Computed values

rutile tin(IV) oxide (space group P4<sub>2</sub>/mnm, no. 136), N–N complex (N<sub>O</sub>–N<sub>O</sub>), charge +1, spin 1/2, about C1 symmetry, nucleus: Sn with 4 O at 1.96 to 2.08 Å and 2 N at 2.09 to 2.14 Å, 2.09 Å from the atom with the most spin by DD-PBE0 on HSE06 geometries (remark: this charge is never the stable one; the isotropic part lacks core polarization) -> isotropic ¹¹⁹Sn hyperfine coupling a 332 MHz, axial ¹¹⁹Sn hyperfine coupling b (A∥ = a + 2b) -14.5 MHz